Calculated properties

[r²SCAN] ScPd7 (Fm-3m): calculated density = 10.72 g/cm^3, energy above the convex hull of competing phases = 13 meV atom⁻¹, atomization energy per atom = 4.54 eV atom⁻¹, electronic density of states at the Fermi level N(EF) = 0.90 per eV per atom
[r²SCAN] Cu3Ti3S8 (R-3m): calculated density = 3.97 g/cm^3, energy above the convex hull of competing phases = 10 meV atom⁻¹, atomization energy per atom = 4.60 eV atom⁻¹, electronic density of states at the Fermi level N(EF) = 0.37 per eV per atom
[r²SCAN] Ga₂PbO₄ (Ama2): calculated density = 6.43 g/cm^3, energy above the convex hull of competing phases = 1 meV atom⁻¹, atomization energy per atom = 4.68 eV atom⁻¹
[r²SCAN] IrMo₅Nb₆ (Immm): calculated density = 10.27 g/cm^3, energy above the convex hull of competing phases = -1 meV atom⁻¹, atomization energy per atom = 6.40 eV atom⁻¹, electronic density of states at the Fermi level N(EF) = 0.53 per eV per atom
[r2SCAN+rVV10] InZnAsSe (R3m): calculated density = 5.44 g/cm^3, energy above the convex hull of competing phases = 49 meV atom⁻¹, atomization energy per atom = 3.07 eV atom⁻¹
[r²SCAN] Ag₃PSe₄ (Pmn2₁): calculated density = 5.71 g/cm^3, energy above the convex hull of competing phases = 2 meV atom⁻¹, atomization energy per atom = 2.92 eV atom⁻¹
[rev-vdW-DF2] BiTeSe₄ (P2/m): calculated density = 6.55 g/cm^3, energy above the convex hull of competing phases = 88 meV atom⁻¹, electronic density of states at the Fermi level N(EF) = 0.49 per eV per atom
[r²SCAN] Pt₆NaGe₄ (P6̄m2): calculated density = 13.70 g/cm^3, energy above the convex hull of competing phases = 14 meV atom⁻¹, atomization energy per atom = 5.09 eV atom⁻¹, electronic density of states at the Fermi level N(EF) = 0.26 per eV per atom
[r²SCAN] WHfO₄ (P2/c): calculated density = 9.93 g/cm^3, energy above the convex hull of competing phases = 208 meV atom⁻¹, atomization energy per atom = 7.04 eV atom⁻¹
[HSE06+D3] Hg5Te4Se (R3m): calculated density = 8.16 g/cm^3, energy above the convex hull of competing phases = 10 meV atom⁻¹
[r²SCAN] SC16 gallium monoarsenide (Pa3̄): calculated density = 5.70 g/cm^3, energy above the convex hull of competing phases = 164 meV atom⁻¹, atomization energy per atom = 3.14 eV atom⁻¹, electronic density of states at the Fermi level N(EF) = 0.00 per eV per atom [expt.: GaAs (cubic, F-43m): density 5.31 g/cm³ (298 K); GaAs (sphalerite, F-43m): cohesive energy 151.7 kcal/mol (heat of atomization from formation and evaporation heats)]
[r²SCAN] HgLi₂GeSe₂S₂ (C2): calculated density = 4.62 g/cm^3, energy above the convex hull of competing phases = 7 meV atom⁻¹, atomization energy per atom = 3.11 eV atom⁻¹
[r²SCAN] Nb₂TaC₂ (R3̄m): calculated density = 10.07 g/cm^3, energy above the convex hull of competing phases = 31 meV atom⁻¹, atomization energy per atom = 7.86 eV atom⁻¹, electronic density of states at the Fermi level N(EF) = 0.32 per eV per atom
[r²SCAN] NbNaS₂ (P6₃/mmc): calculated density = 4.18 g/cm^3, energy above the convex hull of competing phases = -53 meV atom⁻¹, atomization energy per atom = 4.79 eV atom⁻¹
[r²SCAN] Al₂CoFe₂B₂ (Cmmm): calculated density = 5.94 g/cm^3, energy above the convex hull of competing phases = 6 meV atom⁻¹, atomization energy per atom = 5.18 eV atom⁻¹, electronic density of states at the Fermi level N(EF) = 0.27 per eV per atom
[r²SCAN] Ga₄Co₃Mn (P4/mmm): calculated density = 8.69 g/cm^3, energy above the convex hull of competing phases = 41 meV atom⁻¹, atomization energy per atom = 3.76 eV atom⁻¹, electronic density of states at the Fermi level N(EF) = 0.37 per eV per atom
[r²SCAN] Fe₇Mn (Im3̄m): calculated density = 7.64 g/cm^3, energy above the convex hull of competing phases = 64 meV atom⁻¹, atomization energy per atom = 4.42 eV atom⁻¹, electronic density of states at the Fermi level N(EF) = 0.59 per eV per atom
[r2SCAN+U] MnSrSeO₆ (P312): calculated density = 4.67 g/cm^3, energy above the convex hull of competing phases = 81 meV atom⁻¹
[GGA-PBEsol] CdNiLa (Cmcm): calculated density = 7.95 g/cm^3, energy above the convex hull of competing phases = 19 meV atom⁻¹, electronic density of states at the Fermi level N(EF) = 0.67 per eV per atom
[r²SCAN] Cs2V5O13 (I4mm): calculated density = 3.39 g/cm^3, energy above the convex hull of competing phases = -6 meV atom⁻¹, atomization energy per atom = 5.66 eV atom⁻¹ [expt.: density 3.39 g/cm³ (tetragonal)]
[r2SCAN+rVV10] Sb₄Se₃SI₄ (Pm): calculated density = 5.54 g/cm^3, energy above the convex hull of competing phases = 2 meV atom⁻¹, atomization energy per atom = 2.72 eV atom⁻¹
[r²SCAN] Rh₂CoSe₄ (C2/m): calculated density = 7.41 g/cm^3, energy above the convex hull of competing phases = 34 meV atom⁻¹, atomization energy per atom = 4.11 eV atom⁻¹, electronic density of states at the Fermi level N(EF) = 0.02 per eV per atom
[r²SCAN] InMg₂SbN₄ (Pmn2₁): calculated density = 5.09 g/cm^3, energy above the convex hull of competing phases = 7 meV atom⁻¹, atomization energy per atom = 3.89 eV atom⁻¹
[GGA-PBEsol] Ni₃Sb₂Te₂ (Cm): calculated density = 8.34 g/cm^3, energy above the convex hull of competing phases = 45 meV atom⁻¹, electronic density of states at the Fermi level N(EF) = 0.50 per eV per atom
[r²SCAN] NiLaLi (Pnma): calculated density = 5.52 g/cm^3, energy above the convex hull of competing phases = 65 meV atom⁻¹, atomization energy per atom = 3.50 eV atom⁻¹, electronic density of states at the Fermi level N(EF) = 0.61 per eV per atom
[r2SCAN+U] cryolite-type CuNa₃F₆: calculated density = 3.43 g/cm^3, energy above the convex hull of competing phases = -63 meV atom⁻¹
[r2SCAN+U] Sr2ZnTeO6 (I4/m): calculated density = 6.14 g/cm^3
[r²SCAN] Al₃NaSi₃O₁₁ (Cc): calculated density = 2.60 g/cm^3, energy above the convex hull of competing phases = 38 meV atom⁻¹, atomization energy per atom = 6.23 eV atom⁻¹
[r²SCAN] Th₃SiBi₂ (P3̄m1): calculated density = 9.89 g/cm^3, energy above the convex hull of competing phases = 12 meV atom⁻¹, atomization energy per atom = 5.30 eV atom⁻¹, electronic density of states at the Fermi level N(EF) = 0.44 per eV per atom
[r2SCAN+rVV10] CrS2 (P-3m1): calculated density = 3.73 g/cm^3, energy above the convex hull of competing phases = 120 meV atom⁻¹, atomization energy per atom = 4.06 eV atom⁻¹, electronic density of states at the Fermi level N(EF) = 0.52 per eV per atom
[r2SCAN+rVV10] ordered Rb₀.₅Li₀.₅Cl (Cmcm): calculated density = 2.60 g/cm^3, energy above the convex hull of competing phases = -2 meV atom⁻¹, atomization energy per atom = 3.48 eV atom⁻¹
[r2SCAN+rVV10] Sn₂Na₂S₃ (P1̄), nonmagnetic calculation: calculated density = 3.52 g/cm^3, atomization energy per atom = 3.48 eV atom⁻¹